Computed values

Compound  Theory  Remark  Reaction energy (each species adsorbed separately) [eV]
ring-opening step cyclo[CH(O)CHCHCHCH]* -> CHCHCHCH(CH)O* on the Mo(111) surface  RPBE//rev-vdW-DF2  not checked against measurements  0.21